Calculated properties

Compound & Space group & System & Theory & Result \\
\hline
CaCN2 & R-3m & - & PBE0@PBE & theoretical smallest direct gap 6.416 eV \\
Cd6Se5Te & Cm & +2.25% biaxial strain in the (010) plane & MACE-MPA-0 (machine-learned potential) & mean atomic volume 32.1 Å3/atom \\
orthorhombic NiCr2PtO6 & Cmmm & - & PBE+U & net spin moment 0.63 μB/atom \\
rhombohedral MnCdC2O6 & R-3 & - & DFT (PBEsol) & min. optical phonon freq. at Γ (imag. as negative) 113.4 cm-1 \\